Calculated properties

ordered Cs0.5K0.25Rb0.25CaBi (I4mm); MS2 (remark: doubtful: it includes the strain energy of another functional's geometry); energy of mixing from CsRbCa2Bi2 and CsKCa2Bi2 in the P4mm structure: 0.101 meV/atom